[DFT (r2SCAN)] Ge3Si5B20 (P1): bulk modulus = 158 GPa
[DFT (r2SCAN)] ordered Ba0.75Sr0.25O (R-3m): volume = 20.2 Å³/atom
[r²SCAN+rVV10] BaSrZrWO4N2 (Cc): bulk modulus = 137 GPa
[r²SCAN+rVV10] Sc3In2Te6 (C2/m): bulk modulus = 36 GPa
[derived from HSE06, and from the study of a defect (r²SCAN, against HSE06's band edges, with one trapped carrier's self-interaction removed)] PbMg4Zn14Sn3Te2O32 (C2), Li_Zn defect: distance of the dopant's acceptor level from the nearer band edge = 1.01 eV
[DFT (r2SCAN)] Ti2MnCo3 (10-17) surface (R-3m): surface energy = 2.44 J/m2
[r²SCAN+rVV10] Na5WSbSe8 (201) surface (P-4): surface energy = 0.36 J/m2
[DFT (r2SCAN)] MoBe2 (211) surface (Fd-3m): surface energy = 3.33 J/m2
[DFT (r2SCAN)] Ni7RhAs7Se8S (P1): density = 6.96 g/cm³, energy above competing phases = 23 meV/atom, cohesive energy = 3.74 eV/atom, states at Fermi level = 0.35 per eV per atom
[r²SCAN+rVV10] zinc-blende GaSb (311) surface (F-43m): surface energy = 0.76 J/m2
[DFT (r2SCAN)] PdCu47Ge6 (P1): bulk modulus = 156 GPa
[hybrid DFT (HSE06)] Ca12Si3O16(OH)4 (P21212): calculated least direct gap = 5.71 eV
[r²SCAN+rVV10] Ac3N2 (R-3m): surface energy of the lowest termination of the easiest face = 0.64 J/m², work function of the lowest termination of the easiest face = 3.52 eV
[DFT (r2SCAN)] CaNi10Zn19 (P-1): volume = 13.3 Å³/atom
[hybrid DFT (HSE06)] MgPH (P4/nmm): calculated band gap = 1.77 eV
[DFT (r2SCAN)] CaSnTeO6 (P312): density = 5.25 g/cm³, energy above competing phases = -16 meV/atom, cohesive energy = 4.69 eV/atom